DFT results

monoclinic HgIn4SeTe2 in P2/m, Sb replacing Hg, 1 in 4 | PET-OMat-S (machine-learned potential) | substitution energy: 0.06 eV
tetragonal tungsten trioxide in P-421m | HSE06 | computed max. energy gap near EF: 2.548 eV | computed E_LUMO − E_HOMO: 2.548 eV [measured: WO3 (P21/c): band gap = 2.8 eV (approximate)]
orthorhombic PdTi2SiGe in Pmc21 | PBEsol | formation enthalpy: -0.78 eV/atom
cubic Al2Zr3O in P4132 | PBEsol | ν (Hill average): 0.243 | longitudinal sound speed in the polycrystalline material: 6.737 km/s | transverse sound velocity vt of the polycrystalline aggregate: 3.926 km/s | θD from elastic constants: 511.6 K